| formula | case | theory | remark | ICOHP_avg,before of retained Nb–Nb back bonds for surface Nb that ends up bonded to 2 added Br [eV] | average back-bond ICOHP to Nb after surface modification (unbroken bonds, surface Nb with 2 added Br) [eV] |
|---|---|---|---|---|---|
| initially unpassivated niobium (110) surface with bromine adsorbed to an areal density of 13.0 atoms/nm² | 0.92 nm² cell | r2SCAN+rVV10 | a rebuilt layer, which a real surface needn't reach; from a provisional projection | -2.13 | -1.96 |